Calculated properties

crystal, space group, theory, result
Au3ZnAl2, P4/mmm, PBEsol, ΔH_f -0.29 eV atom⁻¹
Na2CdCl4, Cmmm, HSE06+BSE, binding energy of the first direct exciton 1.181 eV; RI at 589 nm (incl. excitons) 1.831